Calculated properties

InGaZnO4 in a low-density amorphous state at 5.53 g/cm³, H atom (neighbours Ga at 1.58 Å (which has 3 O); nearest O at 2.44 and 2.61 Å) at an O vacancy holding one H (charge 0; as H on metal; the missing O was bonded to 1 In, 2 Ga and 1 Zn; nearest metals Ga at 1.8 Å, In at 2.5 Å, Ga at 2.6 Å, Zn at 2.6 Å and Zn at 3.3 Å) by r²SCAN (remark: not checked against measurements; a learned potential made the glass; it may ionize in a larger cell; this form is never the stable one in HSE06) → ¹H isotropic hyperfine parameter a 14.3 MHz, principal ¹H hyperfine coupling constant of least magnitude 12.5 MHz, ¹H A-tensor principal value (middle by absolute value) 13.5 MHz, ¹H HFCC (largest-magnitude principal component) 16.8 MHz